Y2Ni2SiTe (R3m)
functional: DFT (LDA)
mean electron mass: 0.56 electron masses

PdSeO3, two-dimensional crystal
functional: WC
mean electron mass: 1.74 electron masses

GeC2O6 (C222)
functional: DFT-PBEsol
mean electron mass: 0.76 electron masses

Cu2InAlTe4 (I-4), +2.4% uniaxial strain along [110]
functional: optB88-vdW
mean electron mass: 0.05 electron masses